Computed values

molybdenum(II) bromide (MoBr₂) in Cmce
functional: RPBE//rev-vdW-DF2
remark: not checked against measurements
ΔGf(200 °C) from Mo(s) and Br₂(g, 1 bar), harmonic approximation: -0.390 eV atom⁻¹
ΔGf(300 °C) from Mo(s) and Br₂(g, 1 bar), harmonic approximation: -0.335 eV atom⁻¹
ΔGf(400 °C) from Mo(s) and Br₂(g, 1 bar), harmonic approximation: -0.281 eV atom⁻¹

tungsten(II) chloride (WCl₂) in Cmce
functional: optB88-vdW//rev-vdW-DF2
remark: not checked against measurements
ΔGf(200 °C) from W(s) and Cl₂(g, 1 bar), harmonic approximation: -0.646 eV atom⁻¹
ΔGf(300 °C) from W(s) and Cl₂(g, 1 bar), harmonic approximation: -0.592 eV atom⁻¹
ΔGf(400 °C) from W(s) and Cl₂(g, 1 bar), harmonic approximation: -0.540 eV atom⁻¹

platinum tribromide (PtBr₃) in R-3
functional: optB88-vdW//rev-vdW-DF2
remark: not checked against measurements
ΔGf(200 °C) from Pt(s) and Br₂(g, 1 bar), harmonic approximation: -0.228 eV atom⁻¹
ΔGf(300 °C) from Pt(s) and Br₂(g, 1 bar), harmonic approximation: -0.168 eV atom⁻¹
ΔGf(400 °C) from Pt(s) and Br₂(g, 1 bar), harmonic approximation: -0.109 eV atom⁻¹

V6Si5 in Ibam
functional: rev-vdW-DF2
remark: not checked against measurements
Gf at 200 °C (harmonic phonon calculation): -0.489 eV atom⁻¹
Gf at 300 °C (harmonic phonon calculation): -0.484 eV atom⁻¹
Gf at 400 °C (harmonic phonon calculation): -0.479 eV atom⁻¹

zincblende boron phosphide in F-43m
functional: rev-vdW-DF2
remark: not checked against measurements
harmonic Gibbs free energy of formation at 200 °C from α-boron and black phosphorus: -0.419 eV atom⁻¹
harmonic Gibbs free energy of formation at 300 °C from α-boron and black phosphorus: -0.413 eV atom⁻¹
harmonic Gibbs free energy of formation at 400 °C from α-boron and black phosphorus: -0.408 eV atom⁻¹

Pt7Zn12 in Pbam
functional: r²SCAN+rVV10//rev-vdW-DF2
remark: not checked against measurements
Gf at 200 °C (harmonic phonon calculation): -0.519 eV atom⁻¹
Gf at 300 °C (harmonic phonon calculation): -0.516 eV atom⁻¹
Gf at 400 °C (harmonic phonon calculation): -0.513 eV atom⁻¹

wurtzite aluminum nitride in P6₃mc
functional: RPBE//rev-vdW-DF2
remark: not checked against measurements
ΔGf(200 °C) from Al(s) and N₂(g, 1 bar), harmonic approximation: -0.941 eV atom⁻¹
ΔGf(300 °C) from Al(s) and N₂(g, 1 bar), harmonic approximation: -0.887 eV atom⁻¹
ΔGf(400 °C) from Al(s) and N₂(g, 1 bar), harmonic approximation: -0.833 eV atom⁻¹

V₃B₂ in P4/mbm
functional: rev-vdW-DF2
remark: not checked against measurements
Gf at 200 °C (harmonic phonon calculation): -0.704 eV atom⁻¹
Gf at 300 °C (harmonic phonon calculation): -0.697 eV atom⁻¹
Gf at 400 °C (harmonic phonon calculation): -0.690 eV atom⁻¹

Zr₂P in Cmmm
functional: rev-vdW-DF2
remark: not checked against measurements
ΔGf(200 °C) in the harmonic approximation, relative to solid Zr and black P: -1.104 eV atom⁻¹
ΔGf(300 °C) in the harmonic approximation, relative to solid Zr and black P: -1.099 eV atom⁻¹
ΔGf(400 °C) in the harmonic approximation, relative to solid Zr and black P: -1.093 eV atom⁻¹

V₈N in P4₂/mnm
functional: RPBE//rev-vdW-DF2
remark: not checked against measurements
ΔGf(200 °C) from V(s) and N₂(g, 1 bar), harmonic approximation: -0.218 eV atom⁻¹
ΔGf(300 °C) from V(s) and N₂(g, 1 bar), harmonic approximation: -0.202 eV atom⁻¹
ΔGf(400 °C) from V(s) and N₂(g, 1 bar), harmonic approximation: -0.186 eV atom⁻¹

niobium pentafluoride (NbF₅) in C2/m
functional: rev-vdW-DF2
remark: not checked against measurements; has imaginary modes
ΔGf(200 °C) from Nb(s) and F₂(g, 1 bar), harmonic approximation: -2.853 eV atom⁻¹
ΔGf(300 °C) from Nb(s) and F₂(g, 1 bar), harmonic approximation: -2.790 eV atom⁻¹
ΔGf(400 °C) from Nb(s) and F₂(g, 1 bar), harmonic approximation: -2.728 eV atom⁻¹

ditantalum boride (Ta₂B) in I4/mcm
functional: r²SCAN+rVV10//rev-vdW-DF2
remark: not checked against measurements; has imaginary modes
Gf at 200 °C (harmonic phonon calculation): -0.592 eV atom⁻¹
Gf at 300 °C (harmonic phonon calculation): -0.589 eV atom⁻¹
Gf at 400 °C (harmonic phonon calculation): -0.587 eV atom⁻¹

Ti₇Cl₁₆ in Pnnm
functional: rev-vdW-DF2
remark: not checked against measurements; open d shells are described poorly without a U
ΔGf(200 °C) from Ti(s) and Cl₂(g, 1 bar), harmonic approximation: -1.446 eV atom⁻¹
ΔGf(300 °C) from Ti(s) and Cl₂(g, 1 bar), harmonic approximation: -1.388 eV atom⁻¹
ΔGf(400 °C) from Ti(s) and Cl₂(g, 1 bar), harmonic approximation: -1.331 eV atom⁻¹

rock-salt ZrN in Fm-3m
functional: rev-vdW-DF2
remark: not checked against measurements
ΔGf(200 °C) from Zr(s) and N₂(g, 1 bar), harmonic approximation: -1.690 eV atom⁻¹
ΔGf(300 °C) from Zr(s) and N₂(g, 1 bar), harmonic approximation: -1.642 eV atom⁻¹
ΔGf(400 °C) from Zr(s) and N₂(g, 1 bar), harmonic approximation: -1.594 eV atom⁻¹

Pt5P2 in C2/c
functional: RPBE//rev-vdW-DF2
remark: not checked against measurements
ΔGf(200 °C) in the harmonic approximation, relative to solid Pt and black P: -0.388 eV atom⁻¹
ΔGf(300 °C) in the harmonic approximation, relative to solid Pt and black P: -0.387 eV atom⁻¹
ΔGf(400 °C) in the harmonic approximation, relative to solid Pt and black P: -0.386 eV atom⁻¹

ditantalum silicide (Ta₂Si) in I4/mcm
functional: r²SCAN+rVV10//rev-vdW-DF2
remark: not checked against measurements
Gf at 200 °C (harmonic phonon calculation): -0.598 eV atom⁻¹
Gf at 300 °C (harmonic phonon calculation): -0.594 eV atom⁻¹
Gf at 400 °C (harmonic phonon calculation): -0.589 eV atom⁻¹

epsilon-tantalum nitride in P-62m
functional: RPBE//rev-vdW-DF2
remark: not checked against measurements
ΔGf(200 °C) from Ta(s) and N₂(g, 1 bar), harmonic approximation: -0.733 eV atom⁻¹
ΔGf(300 °C) from Ta(s) and N₂(g, 1 bar), harmonic approximation: -0.682 eV atom⁻¹
ΔGf(400 °C) from Ta(s) and N₂(g, 1 bar), harmonic approximation: -0.631 eV atom⁻¹

2H AlCu₃ martensite
functional: rev-vdW-DF2
remark: not checked against measurements
Gf at 200 °C (harmonic phonon calculation): -0.187 eV atom⁻¹
Gf at 300 °C (harmonic phonon calculation): -0.187 eV atom⁻¹
Gf at 400 °C (harmonic phonon calculation): -0.186 eV atom⁻¹

Ti5Si3 in P63/mcm
functional: RPBE//rev-vdW-DF2
remark: not checked against measurements
Gf at 200 °C (harmonic phonon calculation): -0.735 eV atom⁻¹
Gf at 300 °C (harmonic phonon calculation): -0.731 eV atom⁻¹
Gf at 400 °C (harmonic phonon calculation): -0.727 eV atom⁻¹

molybdenum trichloride (MoCl₃) in C2/c
functional: r²SCAN+rVV10//rev-vdW-DF2
remark: not checked against measurements; open d shells are described poorly without a U
ΔGf(200 °C) from Mo(s) and Cl₂(g, 1 bar), harmonic approximation: -0.941 eV atom⁻¹
ΔGf(300 °C) from Mo(s) and Cl₂(g, 1 bar), harmonic approximation: -0.880 eV atom⁻¹
ΔGf(400 °C) from Mo(s) and Cl₂(g, 1 bar), harmonic approximation: -0.820 eV atom⁻¹

copper(I) iodide (CuI) in P6₃mc
functional: optB88-vdW//rev-vdW-DF2
remark: not checked against measurements
ΔGf(200 °C) from Cu(s) and I2(g, 1 bar), harmonic approximation: -0.213 eV atom⁻¹
ΔGf(300 °C) from Cu(s) and I2(g, 1 bar), harmonic approximation: -0.182 eV atom⁻¹
ΔGf(400 °C) from Cu(s) and I2(g, 1 bar), harmonic approximation: -0.152 eV atom⁻¹

niobium pentabromide (NbBr₅) in Pnma
functional: rev-vdW-DF2
remark: not checked against measurements
ΔGf(200 °C) from Nb(s) and Br₂(g, 1 bar), harmonic approximation: -0.814 eV atom⁻¹
ΔGf(300 °C) from Nb(s) and Br₂(g, 1 bar), harmonic approximation: -0.752 eV atom⁻¹
ΔGf(400 °C) from Nb(s) and Br₂(g, 1 bar), harmonic approximation: -0.690 eV atom⁻¹

Al₂Pd in Fm-3m
functional: rev-vdW-DF2
remark: not checked against measurements; counts from a falsely ferromagnetic state of an element
Gf at 200 °C (harmonic phonon calculation): -0.619 eV atom⁻¹
Gf at 300 °C (harmonic phonon calculation): -0.617 eV atom⁻¹
Gf at 400 °C (harmonic phonon calculation): -0.615 eV atom⁻¹

β-PtO2 in Pnnm
functional: r²SCAN+rVV10//rev-vdW-DF2
remark: not checked against measurements
ΔGf(200 °C) from Pt(s) and O₂(g, 1 bar), harmonic approximation: -0.334 eV atom⁻¹
ΔGf(300 °C) from Pt(s) and O₂(g, 1 bar), harmonic approximation: -0.267 eV atom⁻¹
ΔGf(400 °C) from Pt(s) and O₂(g, 1 bar), harmonic approximation: -0.201 eV atom⁻¹